DFT results

[SevenNet-0 (machine-learned potential)] FeZn3C4 [Immm] (remark: doubtful: it relaxed to a cell whose proportions differ from the given one's by over 8%): volume = 10.0 Å³/atom
[PBE] HfZrSnS6 [P3m1], pressure: 4 GPa: volume = 20.7 Å³/atom